* clean Mo(110) surface versus an a-SiO₂ surface with 4.1 OH groups per nm², initial uptake of (diisopropylamino)silane after the inhibitor aniline (100 Pa; a full layer wherever it stays), precursor gas at 10 Pa: transition-state theory on optB88-vdW//r²SCAN+rVV10 (no better than guessing on published processes) (remark: r2SCAN+rVV10 missed its lab check on sticking probabilities; first steps on ideal surfaces, not a film's selectivity; one patch of a glass that a learned potential made; the limits are for a further step that takes 1 s or no time; the reference surface relaxed to a lower form; the slab has a lower form; this approach missed its lab check on selectivity; uptake on Mo(110) is rough) lower bound on log10 of the ratio of uptake rates, Mo(110) to SiO₂, at 150 °C -19.3, lower bound on log10 of the ratio of uptake rates, Mo(110) to SiO₂, at 250 °C -16.7, lower bound on log10 of the ratio of uptake rates, Mo(110) to SiO₂, at 350 °C -14.8, upper limit of the log10 uptake-rate ratio Mo(110)/SiO₂ at 150 °C -15.3, upper limit of the log10 uptake-rate ratio Mo(110)/SiO₂ at 250 °C -13.5, upper limit of the log10 uptake-rate ratio Mo(110)/SiO₂ at 350 °C -12.1